Ag$_{4}$AsF (R-3m) / DFT-PBE / density of states within about 0.2 eV of the Fermi level 0.180 states/eV per atom
LuNi$_{2}$B$_{2}$C (I4/mmm), under biaxial strain of +3.6% in the (110) plane / optB88-vdW / density of states within about 0.2 eV of the Fermi level 0.504 states/eV per atom / energy relative to the unstrained cell 33.08 meV/atom / mean in-plane stress, positive in tension 13.30 GPa
SnPbGe$_{2}$ (tin lead germanide) (P-4m2), +1.5% strain along the [100] axis, no transverse cell relaxation / DFT-PBEsol / density of states within about 0.2 eV of the Fermi level 0.146 states/eV per atom
Ti$_{3}$AlB (titanium aluminum boride) (Pm-3m) / MS2 / density of states within about 0.2 eV of the Fermi level 0.571 states/eV per atom
TiMoCoAu intermetallic (P4mm), under biaxial strain of +1.6% in the (001) plane / DFT-r2SCAN / density of states within about 0.2 eV of the Fermi level 1.000 states/eV per atom / mean Fermi velocity 2.612 10⁵ m/s
TaCrN$_{2}$ (tantalum chromium nitride) (Imm2) / vdW-DF-cx / density of states within about 0.2 eV of the Fermi level 0.559 states/eV per atom / mean Fermi velocity 2.700 10⁵ m/s
NbWS$_{2}$Se$_{2}$, 2D form, -1.6% in-plane biaxial strain / revPBE / density of states within about 0.2 eV of the Fermi level 0.546 states/eV per atom
Be2Ge (Fm-3m), +1.5% biaxial strain in the (110) plane / LDA (VWN) / density of states within about 0.2 eV of the Fermi level 0.084 states/eV per atom
Fe2CoPd (P4/mmm), -4.5% biaxial strain in the (001) plane, other dimensions held / DFT-PBE / density of states within about 0.2 eV of the Fermi level 0.833 states/eV per atom / mean Fermi velocity 3.174 10⁵ m/s / spin polarisation near the Fermi level -58.33 % / largest spin moment on one atom 2.729 μB / energy relative to the unstrained cell 68.30 meV/atom / mean in-plane stress, positive in tension -20.66 GPa
ScN (Fm-3m), -1% uniaxial strain along [111] / DFT (LDA) / density of states within about 0.2 eV of the Fermi level 0.035 states/eV per atom / energy relative to the unstrained cell 1.525 meV/atom / uniaxial stress, positive in tension -4.213 GPa
ordered Nb$_{0.5}$Ta$_{0.5}$B (P4/mmm) / DFT-PBEsol / density of states within about 0.2 eV of the Fermi level 0.206 states/eV per atom / mean Fermi velocity 5.435 10⁵ m/s
α-Ti (P63/mmc) / revTPSS / density of states within about 0.2 eV of the Fermi level 1.021 states/eV per atom / mean Fermi velocity 2.860 10⁵ m/s